We ran r2SCAN+rVV10 on an Er-on-Ge substitution in α-germanium(II) selenide (Pnma) and found that its d_min(Er–Se), q = +1 is 2.84 angstrom and its off-center displacement of Er (charge state +1) is 0.61 angstrom.
We ran DFT (r2SCAN) on Er on Mg's site in MgZn3Se4 (P-43m) (an ordered alloy) and found that its d_min(Er–Se), q = +1 is 2.69 angstrom and its off-center displacement of Er (charge state +1) is 0.02 angstrom.